First-principles data

Compound, Space group, Case, Functional, Remark, Result, observed
(100) FrCuO2 surface, Cmcm, 11.0 Å thick, HSE06, -, "calculated direct gap Eg,dir 3.228 eV", -
(001) TlCl surface, Fm-3m, 15.8 Å thick, GW (G₀W₀@r2SCAN), -, "calculated direct gap Eg,dir 4.541 eV", bulk TlCl (Pm-3m): smallest direct gap 3.42 eV
Pb2CdSnTe4, R3m, -, vdW-DF-cx, -, "calculated direct gap Eg,dir 0.577 eV", -
Cd2HgTe3, -, "(010) film, about 14 Å thick ({110} on the underlying cubic axes), with S for the outermost Te", HSE06, -, "calculated direct gap Eg,dir 1.317 eV", -
(010) Cd5S3SeTe surface, Imm2, 4.3 Å thick, PBEsol, -, "calculated direct gap Eg,dir 1.510 eV", -
KLi2Sb, -, "(010) film, about 14 Å thick (on the ordered crystal's own axes)", r2SCAN, -, "calculated direct gap Eg,dir 1.409 eV", -
okayamalite (Ca2B2SiO7), -, "(100) surface, 7.1 Å thick", HSEsol, -, "calculated direct gap Eg,dir 6.064 eV", -
Ba2GeO2S2, P21/m, -, HSE06, -, "calculated direct gap Eg,dir 4.101 eV", -
TlInF3, C2/m, "(010) surface, 6.5 Å film", HSE06, -, "calculated direct gap Eg,dir 2.744 eV", -
Mg2TaN3, C2/m, "(010) surface, 9.2 Å film", optPBE-vdW, -, "calculated direct gap Eg,dir 0.543 eV", -
(010) Sc6Te2Se surface, C2/m, 3.8 Å thick, HSE06, doubtful, "calculated direct gap Eg,dir 0.251 eV", -
Pb2SnSTe2, P3m1, "(11-20) surface, 8.8 Å film", HISS, -, "calculated direct gap Eg,dir 1.807 eV", -
(100) ordered CdS0.2Te0.8 surface, Imm2, 4.5 Å thick, r2SCAN, -, "calculated direct gap Eg,dir 2.420 eV", -
MgPdF6, R-3, -, HISS, -, "calculated direct gap Eg,dir 5.291 eV", -
Ag2Al2SSe3, C2, "(100) surface, 5.4 Å film", evGW0@r2SCAN, -, "calculated direct gap Eg,dir 4.383 eV", -
Cd2SnSiAs4, I-4, -, HSE06, -, "calculated direct gap Eg,dir 0.934 eV", -
MgZn2Te3, C2221, -, HISS, -, "calculated direct gap Eg,dir 2.808 eV", -
In2Al3P3Sb2, R3m, -, HISS, -, "calculated direct gap Eg,dir 0.563 eV; hole effective mass (harmonic mean over directions) 0.231 m0", -
KCdSbCl6, P312, -, N12-SX, -, "calculated direct gap Eg,dir 4.381 eV", -
(010) AlNbO4 surface, C2/c, 10.1 Å thick, PBEsol, -, "calculated direct gap Eg,dir 2.899 eV", -
(11-20) CaTlSbCl6 surface, P312, 7.0 Å thick, HSEsol, -, "calculated direct gap Eg,dir 4.229 eV", -
(11-20) Li2YO6I surface, R-3, 7.7 Å thick, PBEsol, -, "calculated direct gap Eg,dir 0.809 eV", -
(11-20) Cs3GaF6 surface, R-3, 13.4 Å thick, HISS+SOC, -, "calculated direct gap Eg,dir 7.923 eV", -
(110) NaPbIrH6 surface, F-43m, 5.2 Å thick, HISS, -, "calculated direct gap Eg,dir 3.184 eV", -
(11-20) ordered MgSe0.5Te0.5 surface, P3m1, 13.2 Å thick, PBEsol, -, "calculated direct gap Eg,dir 2.312 eV", -
ordered Sn0.8Ge0.2Se2, C2/m, "sheet, 1 monolayer", r2SCAN+D3(BJ)-ATM, -, "calculated direct gap Eg,dir 0.788 eV", -
ZrTiSnS6, R3, "sheet, 1 monolayer", HISS, -, "calculated direct gap Eg,dir 2.267 eV", -
MgZn3SSe3, Cm, "(010) surface, 6.0 Å film", r2SCAN+D4, -, "calculated direct gap Eg,dir 2.998 eV", -
TiS2, C2/m, "sheet, N = 3 layers", HSE06+D3(BJ), -, "calculated direct gap Eg,dir 1.138 eV", -
(11-20) Pb3Sn2STe4 surface, R3m, 8.9 Å thick, PBEsol, -, "calculated direct gap Eg,dir 0.788 eV", -
InGa2As3, C2221, "(110) surface, 5.5 Å film", HISS, -, "calculated direct gap Eg,dir 1.870 eV", -
Ge2Si, Cmc21, -, LDA, -, "calculated direct gap Eg,dir 0.182 eV", -